{"formula": "orthorhombic TiSi2", "sg": "Fddd", "case": "random substitution of titanium by silver, defect-to-lattice-site ratio 11.9:100, corresponding to 36% of the titanium positions", "xc": "PBEsol", "typical Ag–Ag NN distance [Å]": 3.29, "typical shortest Ag–Ti distance for each Ag atom [Å]": 3.09, "typical shortest Ag–Si distance for each Ag atom [Å]": 2.55, "typical Ti–Ti NN distance [Å]": 3.22, "typical shortest Ti–Si distance for each Ti atom [Å]": 2.54, "typical Si–Si NN distance [Å]": 2.48}